Calculations on Mo((CH3)3CN)2(N(CH3)2)2 adsorbed on Mo(110) precovered with 3.4 N(CH3)2 per nm² (1.75 nm² cell) with RPBE//rev-vdW-DF2 (remark: a rough estimate, and no saddle) yield a penetration energy of the molecule through the preadsorbed layer vs. gas phase of 0.72 eV.